Formula & Symmetry & System & Theory & Result \\
\hline
Rb2Na3(CN2)2(N3) & Fmmm & - & r²SCAN & magnetization M 0.00 μ_B/atom \\
CuHfS$_5$Ta & #36 & - & r2SCAN+rVV10 & m$_e$* 0.57 m_e \\
Ge$_2$SbY$_4$ & #122 & - & r2SCAN, from the Fermi surface & average plasma frequency 1.45 eV \\
Cu$_3$NbSe$_3$Te & #160 & - & r2SCAN with spin-orbit coupling & proportion of conduction band edge spin polarization along one axis, r2SCAN meta-GGA 70 %; overall weight of one spin axis in the CB-edge spin texture with the r2SCAN meta-GGA 45 %; r2SCAN VBM valley splitting 0.000 meV \\
Ba$_2$Cl$_2$F$_4$O$_2$U & #12 & - & an independent-particle absorption spectrum (r2SCAN, shifted to HSE06's gap) & IPA optical dielectric constant 2.92; ν$_d$ 42.3; variation of the optical absorption onset with polarisation 0.90 eV; calculated energy of the absorption threshold above the fundamental gap 1.14 eV \\
CaNbO3 & Imma & - & r²SCAN & rms group velocity of electrons at the Fermi energy 5.08 10⁵ m/s \\
Bi$_2$HgS$_4$ & #12 & - & r2SCAN+rVV10 & E$_{form}$ -0.35 eV per atom \\
orthorhombic CuS & Cmcm & wavelength: 633, thickness: 10 & PBE, for the best-conducting or the mean polarisation & ħω_p of the lowest plasmon (most conductive polarisation or polarisation average) 1.67 eV \\
Cl$_6$CuRb$_2$Sb & #225 & - & r2SCAN+rVV10 & density 3.55 g/cm³; ΔE vs. competing phases 19 meV per atom; E$_{coh}$ per atom 3.16 eV per atom \\
BrSY & #59 & - & optB86b-vdW & E$_{form}$ -2.10 eV per atom \\
RbHf2N3 & I4/mmm & - & PET-MAD, harmonic, on a structure that the potential relaxed and DFT didn't & minimum optical mode frequency at Γ from a machine-learning force field (MLFF, imaginary modes negative) 120 cm⁻¹; highest Γ-point phonon frequency without LO-TO splitting (machine-learning potential) 758 cm⁻¹; MLIP-predicted frequency of the softest cell-doubling mode (negative for an unstable mode) 66 cm⁻¹; largest imaginary phonon frequency from a machine-learning potential (given as negative, 0 if none) 0 cm⁻¹; phonon ω$_{max}$ (MLIP) 867 cm⁻¹; mean phonon frequency ⟨ω⟩ (MLIP) 309 cm⁻¹ \\
BeN$_2$W & #186 & - & HSE06 & calculated bandgap energy 1.88 eV \\